Calculated properties

| compound | symmetry | method | energy spacing of the two uppermost valence bands [eV] |
|---|---|---|---|
| Ba8RhP3Br4 | R-3m | r²SCAN+rVV10 | 0.03 |
| C9H10BF4NO2 | P-1 | r²SCAN+rVV10 | 0.26 |
| La2(HPO3)3·H2O | C2/c | r²SCAN | 0.00 |
| Na2Hg3S4 | Pbca | r²SCAN | 0.00 |
| HgPSeS2 | P-1 | r²SCAN+rVV10 | 0.29 |
| CaPd3O6 | Cmmm | r²SCAN | 0.38 |
| NaInP2S7 | C2 | r²SCAN | 0.33 |
| Ra2ZnP2 | Ibam | r²SCAN+rVV10 | 0.14 |